Calculated properties

orthorhombic Y₃Ge₅ was studied in r²SCAN, where its formation energy equals -0.8 eV per atom. Ba₃Ag₄Zn₂ (C2/m, #12) was studied in r²SCAN, where its formation energy equals -0.3 eV per atom. Within r²SCAN+rVV10, Cs₃In₂Br₉ (P6₃/mmc, #194) is found to have a formation energy of -1.5 eV per atom. V₄Si₂CN (P-3m1, #164) was studied in r²SCAN, where its formation energy equals -0.7 eV per atom.